DD-PBE0 on HSE06 geometries predicts that the (Nb(Hf) + Al(Hf)) complex in monoclinic HfO₂ (P2₁/c, monoclinic) (charge -1, spin 1/2, about C1 symmetry, nucleus: Nb with 7 O at 2.02 to 2.25 Å, part of the defect and with the most spin) (remark: transition-metal guests' couplings missed their lab check; the orbital term is left out, and may be large) has an axial ⁹³Nb hyperfine coupling b (A∥ = a + 2b) of 105 MHz.
DD-PBE0 on HSE06 geometries predicts that Nb on Ga's site in zinc-blende GaP (F-43m) (charge +1, spin 1/2, about D2d symmetry, nucleus: Nb with 4 P at 2.42 Å, part of the defect and with the most spin) (remark: transition-metal guests' couplings missed their lab check; the orbital term is left out, and may be large) has an axial ⁹³Nb hyperfine coupling b (A∥ = a + 2b) of -67.8 MHz.
DD-PBE0 on HSE06 geometries gives the Nb(Mg) defect in rock salt MgO (charge 0, spin 3/2, about Oh symmetry, nucleus: Nb with 6 O at 2.21 Å, part of the defect and with the most spin) (remark: transition-metal guests' couplings missed their lab check; the orbital term is left out, and may be large) an axial ⁹³Nb hyperfine coupling b (A∥ = a + 2b) of 0.00 MHz.
HSE06 predicts that the Nb(Zr) defect in monoclinic ZrO₂ (P2₁/c, monoclinic) (charge 0, spin 1/2, about C1 symmetry, nucleus: Nb with 7 O at 2.00 to 2.27 Å, part of the defect and with the most spin) (remark: transition-metal guests' couplings missed their lab check; the orbital term is left out, and may be large) has an axial ⁹³Nb hyperfine coupling b (A∥ = a + 2b) of 112 MHz.